Simulation summary

manganese germanium nitride (MnGeN2) (#122); r²SCAN; net magnetic moment μ: 0.00 Bohr magnetons per atom
K3Tc4O12 (Im-3m), spin-orbit: if heavy; phonons alone in r²SCAN, at 300 K; resistivity due to electron-phonon scattering at 300 K: 7.16 micro-ohm cm; r2SCAN electron mean free path at 300 K, including any spin-orbit correction: 15.9 nm
KScBr4 (#14); HSE06; net magnetic moment μ: 0.00 Bohr magnetons per atom
BeSiP2 (#29), (320)-oriented surface; r²SCAN; surface energy γ: 1.18 J/m²
Ta2Tc5Ge2 (#156); r²SCAN; Allen-Dynes logarithmic average frequency ωln calculated with the r2SCAN functional: 21.1 meV; twice the first moment of the Eliashberg function α²F(ω) in r2SCAN: 137 meV²
SrCaO2 (R-3m), temperature: 300, grain: 20; r²SCAN; κL along the highest-κ direction at 300 K (r2SCAN, BTE): 8.60 W/(m K); direction-averaged phonon thermal conductivity of the isotopically pure crystal at 300 K from the Boltzmann transport equation with r2SCAN: 8.57 W/(m K); four-phonon scattering fraction for heat-carrying modes at 300 K from the Boltzmann transport equation with r2SCAN: 6.9 %; cutoff MFP giving half of the total lattice thermal conductivity at 300 K by the BTE with the r2SCAN meta-GGA: 32.5 nm; aa component of the lattice thermal conductivity tensor at 300 K (BTE with r2SCAN force constants): 8.60 W/(m K); κL along b at 300 K (r2SCAN, phonon BTE): 8.60 W/(m K)
NiBeP (#216); r²SCAN; theoretical band gap: 0.00 eV
BaCo2Sb2O8 (#148); r²SCAN+U; shear modulus μ: 30 GPa; elastic modulus: 75 GPa
TiSn3O5 (#146); HSE06, on the structure from r²SCAN+rVV10; ε∞ (HSE06): 5.64
Li2Cu8B19C22N19I10 (P1); r²SCAN+rVV10; net magnetic moment μ: 0.00 Bohr magnetons per atom
ordered Ge0.75Si0.25 (#115); PBEsol, with HSE06's band energies; p-type weighted mobility μp(md*/m0)^(3/2): 360 cm²/Vs; in-plane hole mobility (ab plane of a tetragonal, trigonal or hexagonal crystal): 1900 cm²/Vs
SrMn(CO3)2 (#148); PBEsol, on the structure from r²SCAN+U; clamped-ion dielectric permittivity within GGA-PBEsol: 3.22
ordered BiTa1.5Nb1.5S6 (#150); HSE06; theoretical direct gap Eg^dir: 0.14 eV; density: 6.58 g/cc; ΔE vs. competing phases: 3 meV atom⁻¹
RbNb3Se3 (#11), wavelength: 633, thickness: 10; r²SCAN, for the best-conducting or the mean polarisation; lowest plasmon excitation energy (polarization-averaged or polarized along the best-conducting direction): 1.41 eV
K2HfWO6 (#225); r²SCAN+rVV10; density: 6.95 g/cc; cohesive energy: 6.25 eV per atom
BaGaAlO4 (#173); r²SCAN; density: 4.62 g/cc; ΔE vs. competing phases: 10 meV atom⁻¹; cohesive energy: 5.69 eV per atom
BaWO3F2 (#14); r²SCAN; net magnetic moment μ: 0.00 Bohr magnetons per atom
LiZnGaO3 (#21); a calculation of effective masses (r²SCAN on HSE06's structure, without spin-orbit coupling); splitting between the spin-up and spin-down conduction band minima: 0.00 eV; energy of the next band above the CBM at the same k-point, relative to the CBM: 3.63 eV; minimum splitting between the top two valence bands near the VBM: 0.02 eV; hole effective mass in the lightest direction: 2.00 m0; mh* along the heaviest direction: 3.56 m0; energy separation between the VBM and the opposite-spin valence band edge: 0.00 eV
Gd2Mn2Ni6Cu9 (#166); r²SCAN; mean atomic volume: 13.2 A^3/atom
Tl4Zr3Se8 (R-3m); r²SCAN+rVV10; formation energy per atom: -1.09 eV per atom
MnTiO4 (#109); r²SCAN+U; shear modulus μ: 120 GPa; elastic modulus: 308 GPa
SiC (Pbca); DD-RSH-CAM; theoretical lowest direct band-to-band transition energy minus band gap in DD-RSH-CAM: 0.40 eV
Ni2PdPtO6 (#146), gap: G0W0, wavelength: 248, period: 100, width: 30, height: 150; Meep, on r²SCAN+U with the gap of VASP's G0W0 from r²SCAN; extinction ratio of the wire-grid polariser at a wavelength of 248 nm: 40.7 dB; wire-grid transmittance T at λ = 248 nm: 42 %
Na2Mg2N (#166); linear response in r²SCAN; λep (r2SCAN): 0.23
MoTeO6 (#148); r²SCAN; net magnetic moment μ: 0.00 Bohr magnetons per atom
Ca4La3Mg5Ag6Au5Te7 (#99); GGA-PBEsol; formation energy per atom: -0.92 eV per atom
AuHg2 (#140), (310)-oriented surface; r²SCAN; workfunction: 4.40 eV
V6GeAs (#200), spin-orbit: if heavy; isotropic Eliashberg theory in r²SCAN; isotropic Eliashberg Tc: 13.9 K
MgPt3O6 (#146); HSE06 (remark: the magnetic order is undecided); highest magnetic moment on any atom: 1.15 Bohr magnetons; magnetic polarization J: 0.00 T; lowest energy among non-FM spin configurations, referenced to FM: -1 meV per magnetic atom
ordered CsBa0.25Sr0.75AsO3 (#146); r²SCAN; shear modulus μ: 11 GPa; elastic modulus: 30 GPa
BiRhTe (#198); HSE06; theoretical band gap: 0.37 eV
KCaCrO4F (C2/c); r²SCAN; net magnetic moment μ: 0.00 Bohr magnetons per atom